Calculated properties

crystal, symmetry, system, theory, remark, result, observed
NbBiK2O6, Fm-3m, "point defect Zr_Bi, 1 in 4", RPBE, doubtful: it includes the strain energy of another functional's geometry, substitution energy E_sub -8.19 eV, -
MnP-type palladium monosilicide, Pnma, "(010) facet, 6.9 Å film", MACE-MPA-0 (machine-learned potential), -, surface formation energy 1.35 J m-2, -
InGa5Te6, Cm, "sheet, 1 layer", PBE+D3(BJ), -, ionization potential (IP) 4.97 eV, -
BiLaO2I2, P4mm, -, r2SCAN+rVV10, -, frequency of the lowest Γ-point optical mode (negative values denote imaginary frequencies) 24.09 cm-1, -
ordered InGa0.5Al0.5O3, P-6m2, "point defect V_O⁰ (next to 1 Ga and 3 In), 30-atom cell", HSE06@PBE, -, calculated maximum gap around the Fermi energy 1.562 eV; calculated electronic gap between occupied and empty levels 1.085 eV, -
ZrSnSe4, P2/m, "P substituting for Se (next to 2 Sn and 1 Zr), 1 in 16", PBE+D3(BJ), -, substitution energy E_sub 1.65 eV, -
W, Im-3m, "(111) surface, 3.6 Å film", GGA-PBEsol, -, mean nearest-neighbour (NN) spacing 2.487 Å; geometric slab thickness excluding atomic radii 2.316 Å; minimum distance between any two atoms 2.316 Å, -
zinc-blende gallium phosphide, -, "(110) facet, 3.9 Å film", GGA-PBE, -, calculated bandgap energy 1.90 eV, bulk GaP (F-43m): band gap = 2.24 eV (300 K)
ordered Sn0.25Si0.25Ge0.5, R3m, -, GGA-PBEsol, -, a 4.121 Å; lattice parameter c 20.27 Å, -
GaBN2, P3m1, "(11-20) surface, 7.2 Å film", GGA-PBEsol, -, conduction band minimum below the vacuum level 3.18 eV, -
B3P2N, Cmcm, "two-dimensional (2D) nanosheet, 2 layers", HSE, -, calculated minimum direct energy gap 0.860 eV, -
ordered Hf0.5Zr0.5NiSn, R3m, "point defect Zr_Ni⁰ (next to 1 Hf, 4 Sn and 3 Zr), 24-atom cell", PBE0, "doubtful: the moment doesn't fit the electron count, so bands are partly filled on this k-mesh", calculated electronic gap between occupied and empty levels 0.000 eV; total spin moment per cell 0.750 μB; maximum local spin moment 0.271 μB, -
BaSrTiSnO6, Pmmm, -, LDA, -, average electron effective mass 0.40 m0, -
cesium lithium chromate, F-43m, "(110) facet, 14.5 Å film", GGA-PBE, doubtful, ionization potential (IP) 6.27 eV, -
Al4CuRh, I422, "point defect Zn_Al, 1 in 16", GGA-PBE, -, a 6.020 Å; lattice parameter c 5.074 Å; average distance from the dopant site to its 15 nearest neighbors 2.975 Å; per-atom volume change ΔV/V_0 0.094 %, -
TlKCl2, P4/mmm, -, WC, doubtful: it includes the strain energy of another functional's geometry, excess enthalpy over a mechanical mixture of Fm-3m KCl and Fm-3m TlCl -7.685 meV/atom, -